Crystal; Functional; Remark; Forward barrier E_a,fwd, referenced to the adsorbed reactant [eV]
reaction cyclo[C(CH3)N(CH3)SiH2N(CH3)]* → SiH2N(C(CH3)(NCH3))(CH3)* on Ni/Si-terminated NiSi(010) (axes b < a < c); optB88-vdW//rev-vdW-DF2; the same calculation in rev-vdW-DF2 missed its lab check; 0.42